Computed values

crystal, symmetry, case, functional, remark, result
Sc4C2Bi, R-3m, "Pb substituting for Bi, 1 in 4", DFT (r2SCAN), -, cell length a 3.388 Å; cell parameter along the c axis 39.25 Å; average of the 12 shortest interatomic distances from the doping site 3.295 Å; ΔV_atom/V_atom -0.033 %
Nb₃V₅ intermetallic, "Cmmm, orthorhombic", "(100) surface plane, 7.8 Å film", DFT (r2SCAN), -, γ_surf 2.48 J m-2
CdZn₅S₅Se, "Cm, monoclinic", "neutral Zn-site vacancy (VZn) (site 1 of 5), 36-atom cell, from the pure elements", PET-OMat-S+D3(BJ) (machine-learned potential), -, formation energy E_f 3.45 eV
molybdenum vanadium telluride Mo₃VTe₈, "P-6m2, hexagonal", "substitutional Sb impurity at the Te site (Sb_Te) (site 3 of 4), 1 in 24", r2SCAN+rVV10, -, substitution energy 1.17 eV
Ti₇Al₆ intermetallic, "R-3m, rhombohedral", -, DFT-PBEsol, -, DOS within ~0.4 eV of E_F 0.850 states/eV per atom
Sr₂RuGa₃ intermetallic, "P6₃/mmc, hexagonal", "neutral Sr-site vacancy (VSr), 36-atom cell, from the pure elements", hybrid DFT (HSE06), doubtful: it includes the strain energy of another functional's geometry, formation energy E_f 1.58 eV
SrCaMgPSb, "Cmc2₁, orthorhombic", -, DFT-PBEsol, -, calculated band gap 0.79 eV
Co₃Pt intermetallic, "I4/mmm, tetragonal", -, MACE-MPA-0 (machine-learned potential), -, formation enthalpy -0.06 eV per atom
MoPt4Ni3, C2/m, "neutral Pt-on-Ni antisite (next to 4 Ni and 8 Pt), 32-atom cell", vdW-DF2, -, DOS within ~0.4 eV of E_F 1.342 states/eV per atom; net μ_spin per cell 0.063 μB; largest single-site spin moment (m_max) 0.012 μB
ordered Mg₀.₇₅Zn₀.₂₅O, "Imm2, orthorhombic", "(100) surface plane, 3.5 Å film", r2SCAN+D3(BJ), -, γ_surf 1.45 J m-2
barium palladium chloride BaPdCl₄, "Pbcn, orthorhombic", "substitutional Sb impurity at the Pd site (SbPd), 1 in 4", DFT (r2SCAN), -, substitution energy -0.01 eV
V₂PtNi₈ intermetallic, "C2/m, monoclinic", -, SevenNet-l3i5 (machine-learned potential), -, lowest zone-center optical phonon frequency (negative if imaginary) 105.8 cm⁻¹
InAlTe3, R3m, "sheet, 2 layers", optB88-vdW, -, DOS within ~0.2 eV of E_F 0.407 states/eV per atom
ordered CdS₀.₇₅Se₀.₂₅, "Pm, monoclinic", "neutral Cd-site vacancy (VCd) (site 2 of 4), 32-atom cell", DFT (r2SCAN), -, mean radial shift ⟨Δr⟩ of the defect's first neighbours (negative if inward) -0.065 Å; max. displacement of host atoms 0.087 Å
calcium molybdenum oxide CaMoO₄, "I4₁/amd, tetragonal", "(110) surface plane, 10.4 Å film", MS1, -, CBM depth below vacuum 3.65 eV
La₄YGa₅ intermetallic, "P4/mmm, tetragonal", "(110) surface plane, 5.2 Å film", r2SCAN+SOC, -, calculated band gap 0.00 eV
Sr₂AsI, "R-3m, rhombohedral", "(11-20) surface plane, 9.1 Å film", hybrid DFT (HSE06), -, CBM depth below vacuum 2.18 eV
MgVO3, Cmcm, "Ta substituting for V, 1 in 6", r2SCAN+D3(BJ)-ATM, -, substitution energy 0.30 eV
lautite (CuAsS), -, "(110) surface plane, 5.3 Å film", DFT (r2SCAN), doubtful: it includes the strain energy of another functional's geometry, γ_surf 0.53 J m-2
ordered Al₁.₅In₀.₅Se₅, "P1, triclinic", -, PET-MAD-S 1.6+D3(BJ) (machine-learned potential), -, formation enthalpy -0.62 eV per atom
radium palladium oxide RaPdO₂, "Cmcm, orthorhombic", "substitutional Sr impurity at the Ra site (SrRa), 25% Sr", hybrid DFT (HSE06), -, cell length a 5.935 Å; b-axis length 9.094 Å; cell parameter along the c axis 5.359 Å; average of the 4 shortest interatomic distances from the doping site 2.569 Å; ΔV_atom/V_atom -3.247 %
SrMgCu₂Zn₂ intermetallic, "P-3m1, trigonal", "(11-20) surface plane, 4.3 Å film", TM, doubtful, DOS within ~0.2 eV of E_F 0.704 states/eV per atom
RbNa2SbO4, I-42m, "(100) surface, 5.9 Å film", HSE12s, -, calculated minimum direct band gap 4.614 eV
sodium lithium copper arsenide NaLiCuAs, "Ama2, orthorhombic", -, hybrid DFT (HSE06), doubtful: it includes the strain energy of another functional's geometry, "E_mix (ref. Na₂CuAs and Li₂CuAs, both Cmcm) 37.90 meV per atom"